| Formula | Symmetry | System | Functional | Result |
|---|---|---|---|---|
| FePd4 | #87 | (1 1 0) facet, t_film = 4.3 Å | PBEsol | mean nearest-neighbor separation 2.590 Å; z_max − z_min of the slab's atomic positions 3.083 Å; closest atom–atom distance 2.572 Å |
| KAcSeTe | #160 | (11-20) facet, t_film = 9.3 Å | HSE06 | mean nearest-neighbor separation 3.121 Å; z_max − z_min of the slab's atomic positions 7.438 Å; closest atom–atom distance 2.953 Å |
| ScTiAg4 | P4/mmm | (110) surface, 9.7 Å film | r2SCAN | mean nearest-neighbor separation 2.815 Å; z_max − z_min of the slab's atomic positions 7.764 Å; closest atom–atom distance 2.793 Å |
| NbSe5 | #63 | two-dimensional (2D) nanosheet, 2 monolayers | r²SCAN+D3(BJ) | mean nearest-neighbor separation 2.510 Å; z_max − z_min of the atomic positions 11.54 Å; average interlayer distance d 6.780 Å |